DFT results

| Compound | Space group | Case | Theory | Remark | Theoretical band-gap energy [eV] |
|---|---|---|---|---|---|
| IrOTe | P3m1 | - | rev-vdW-DF2 | - | 0.00 |
| Ga3As2Sb | Cm | - | LAK | - | 0.29 |
| Hg2SeTe | P-4m2 | - | PBE0 | doubtful: the k-mesh, or the interpolation on it, may be too coarse | 0.00 |
| Sc3SbTe6 | - | freestanding sheet | HSE06 | - | 1.45 |
| ScSbO4 | I-4 | - | r²SCAN | - | 4.36 |
| AlB3N3P | P3m1 | - | r²SCAN+D3(BJ) | - | 0.92 |
| MoAg | Cmmm | - | rSCAN | - | 0.00 |
| orthorhombic lanthanum tantalate | - | [100]–[010] shear strain: +1.5% | r²SCAN | - | 3.84 |